First-principles data

DD-PBE0 on HSE06 geometries predicts that a Mn atom occupying a Ga lattice site paired with the N self-interstitial (Mn<sub>Ga</sub>–N<sub>i</sub>) in wurtzite GaN (charge -1, spin 2, about Cs symmetry, nucleus: Ga with 4 N at 1.85 to 1.94 Å, 3.36 Å from the atom with the most spin, mean of 2 alike) (remark: the isotropic part lacks core polarization) has a gallium-69 contact hyperfine constant of 15.2 MHz and an axial hyperfine coupling constant b of ⁶⁹Ga (with A∥ = a + 2b) of 1.00 MHz.